DFT results

## BeHgS3Zn [Imm2, no. 44], P(S) (next to 2 Be), 1 in every 15 substituted
DFT-r2SCAN results
theoretical widest gap near the Fermi level: 1.319 eV
theoretical gap between filled and empty levels: 0.233 eV

## InMgN2Ti4 [P-6m2, no. 187]
r2SCAN+D3(BJ)-ATM results
remark: doubtful: it includes the strain energy of another functional's geometry
formation energy: -1.15 eV/atom

## HLiNd2O3 [Immm, no. 71], (010) facet, film thickness 7.3 Å
DFT-r2SCAN results
surface energy: 1.10 J/m2

## sodium ferrite (NaFeO2) [Pc, no. 7], Sn(Fe), 1 in every 8 substituted
PBEsol+DMFT results
largest lasting moment of a d shell in the paramagnet: 4.673 μB
largest instantaneous moment of a d shell: 4.703 μB